First-principles data

Crystal	Space group	Case	Method	Remark	Result
Hf2MgO5	Cmcm, No. 63	-	GGA-PBEsol	-	static k value 11.7
PtSiV	F-43m, No. 216	at the lattice parameters of VCoSi	GGA-PBEsol	doubtful	DOS spin polarization near E_F 22.86 %
Co2Pd	P-3m1, No. 164	(0001) plane strained biaxially by -2%	MACE-MPA-0 (machine-learned potential)	-	atomic volume 12.3 Å³ per atom
ordered PbZr0.5Ti0.5O3	Amm2, No. 38	(001) plane strained biaxially by +0.75%	SevenNet-0 (machine-learned potential)	-	atomic volume 14.4 Å³ per atom
GST124	-	2D form, isotropic in-plane strain of +1%	r²SCAN	doubtful	EA 4.31 eV
Ge2HfN8Si3	C2, No. 5	(001) plane strained biaxially by -3%	rSCAN	-	theoretical smallest valence-to-conduction band gap at the same k-point 2.275 eV
MgO4SiZn	Imma, No. 74	+2.4% uniaxial deformation along [010]	MACE-MPA-0 (machine-learned potential)	-	atomic volume 10.1 Å³ per atom
NbW3Se8	P-6m2	on the lattice of NbW3S8	DFT-LDA	-	mean density of states in a window of roughly ±0.4 eV centred on E_F 0.234 states/eV per atom